formula, space group, case, method, remark, ⁹¹Zr dipolar hyperfine term T (A∥ = a_iso + 2T) [MHz]
monoclinic ZrO2, P21/c, "N on O's site next to N on O's site, charge +2, spin 1, on the O site with 3 Zr at a mean 2.09 Å and the O site with 3 Zr at a mean 2.09 Å, about C1 symmetry, nucleus: Zr with 6 O at 2.03 to 2.31 Å and 1 N at 2.35 Å, 3.13 Å from the atom with the most spin", PBEsol on HSE06 geometries, the ground state is unsure; the isotropic part lacks core polarization, -4.09
ordered Hf₀.₅Zr₀.₅O₂, Pc, "W_{Hf}–V_{O} complex, polar orthorhombic phase, Hf and Zr in alternate (001) planes, charge -1, spin 1/2, on the O site with 1 Hf and 2 Zr at a mean 2.11 Å, about C1 symmetry, nucleus: Zr with 6 O at 2.02 to 2.27 Å, 3.1 Å from the atom with the most spin", DD-PBE0 on HSE06 geometries, hardly checked against measurements for such a metal; this charge is never the stable one; the ground state is unsure; the isotropic part lacks core polarization, -1.88
cubic Y₂O₃, Ia3̄, "Zr_{Y}–Oᵢ complex, charge 0, spin 1/2, on the Y site with 6 O at a mean 2.28 Å, about C1 symmetry, nucleus: Zr with 7 O at 2.12 to 2.25 Å, part of the defect, 2.12 Å from the atom with the most spin", DD-PBE0 on HSE06 geometries, this charge is never the stable one; the isotropic part lacks core polarization, 0.69
zircon (ZrSiO₄), -, "Al_{Si}–F_{O} complex, charge -1, spin 1/2, about Cs symmetry, nucleus: Zr with 7 O at 2.16 to 2.34 Å and 1 F at 2.25 Å, with the most spin", r²SCAN on HSE06 geometries, "hardly checked against measurements for such a metal; the orbital term is left out, and may be large; the isotropic part lacks core polarization; in a test radical the isotropic part was over 25% off the all-electron value", 22.4